Simulation summary

We ran PET-OMat-S+D3(BJ) (machine-learned potential) on BrCd4PTe2 [Pmm2] (+0.8% uniaxial strain along [100]) and found that its V/N is 32.3 Å³/atom. When Ge2Sr [P6/mmm] is calculated with DFT-LDA, the ρ is 5.371 g/cm3, the average nearest-neighbor distance is 2.794 Å, the a-axis length is 4.375 Å, the cell length c is 4.344 Å and the ⟨dNN⟩ (Sr site, 12-fold coordination) is 3.331 Å. We ran MACE-MPA-0 (machine-learned potential) on TeY [P-6m2] (+0.75% biaxial strain in the (0001) plane) (remark: without LO-TO splitting) and found that its highest Γ-point phonon frequency is 141 cm-1. We ran DFT (PBEsol) on O6Pb2ScTa [Amm2] (remark: doubtful) and found that its effective mass of electrons is 0.87 m0. When C4Ta3V [C2/m] (R-3m order) is calculated with DFT-LDA, the calculated band-gap energy is 0.00 eV. When BaSrTi2O6 [P4/mmm] (-1.5% uniaxial strain along [001]) is calculated with DFT (PBEsol), the V/N is 12.1 Å³/atom. We ran r2SCAN meta-GGA on Sc4InN5 [R-3m] and found that its E_f is -1.75 eV atom⁻¹. When Al [Im-3m] is calculated with DFT (PBEsol), the density of electronic states g(E) within roughly 0.2 eV on either side of the Fermi level is 0.417 states/eV per atom and the average Fermi velocity is 16.38 10⁵ m/s. We ran DFT (PBEsol) on Ni and found that its density of electronic states g(E) within roughly 0.2 eV on either side of the Fermi level is 1.659 states/eV per atom, its average Fermi velocity is 2.849 10⁵ m/s, its degree of spin polarisation around EF is -79.51 %, its GH is 107.8 GPa, its VRH-averaged elastic modulus E is 279.4 GPa and its elastic stiffness c11 is 317.6 GPa. In the lab, it shows a shear modulus of 76 GPa (typical value), a Young's modulus of 215 GPa (purity above 98%) and a C11 of 246.5 GPa (single crystal, 293 K, adiabatic). We ran PBE+U on O6Pb2TiZr [P4mm] and found that its directionally averaged hole effective mass (harmonic mean) is 0.564 m0. We ran PBEsol+U on O9Pb3Ti2Zr [P4mm] (+3% uniaxial strain along [110], other dimensions held) and found that its calculated band-gap energy is 2.16 eV. We ran DFT-LDA on Ga2InP3 [Cm] (+2.25% uniaxial strain along [100]) and found that its effective mass of electrons is 0.09 m0. When AuPt7 [Fm-3m] is calculated with EAM (force field), the V/N is 15.3 Å³/atom. When CaPbF4 [R-3m] is calculated with DFT (PBE), the directionally averaged hole effective mass (harmonic mean) is 5.165 m0, the GH is 25.51 GPa, the VRH-averaged elastic modulus E is 68.41 GPa, the elastic stiffness c11 is 98.67 GPa and the elastic stiffness c12 is 55.74 GPa. When Cd2S5Zn3 [R3m] (-2% biaxial strain in the (11-20) plane) is calculated with WC, the V/N is 20.8 Å³/atom. When AlInN2 [P3m1] (at 3 GPa) is calculated with PET-OMat-S (machine-learned potential) (remark: without LO-TO splitting), the highest Γ-point phonon frequency is 713 cm-1. When PbHgSe2 [P3m1] is calculated with DFT-LDA (remark: without LO-TO splitting), the highest Γ-point phonon frequency is 179 cm-1. When O3SiZn [Ibam] (-2% biaxial strain in the (100) plane) is calculated with DFT (PBEsol), the directionally averaged hole effective mass (harmonic mean) is 4.315 m0, the energy difference ΔE with respect to the unstrained lattice is 2.921 meV per atom and the half-trace of the in-plane stress tensor (compression negative) is -1.420 GPa. We ran MACE-MPA-0 (machine-learned potential) on Ag2S [Cmcm] (-1.5% biaxial strain in the (001) plane) (remark: doubtful: it relaxed to a cell whose proportions differ from the given one's by over 8%) and found that its energy difference ΔE with respect to the unstrained lattice is 2.728 meV per atom and its half-trace of the in-plane stress tensor (compression negative) is -1.304 GPa. When Bi2Co3In2 [C2/m] is calculated with TPSS, the density of electronic states g(E) within roughly 0.2 eV on either side of the Fermi level is 0.712 states/eV per atom, the degree of spin polarisation around EF is -27.84 % and the maximum local spin moment is 1.461 μB. When SnTe2Zn [R-3m] (at 1 GPa) is calculated with RPBE, the V/N is 28.5 Å³/atom. When MgScGaO4 [Imma] is calculated with DFT (PBEsol), the Debye temperature from elastic wave velocities is 606.1 K. We ran SevenNet-l3i5 (machine-learned potential) on O6PbSr2Ti [Amm2] and found that its V/N is 14.4 Å³/atom. We ran DFT (PBE) on a freestanding sheet of IIn (+1.6% biaxial strain in its plane) and found that its calculated lowest direct band-gap energy E_dir is 2.032 eV.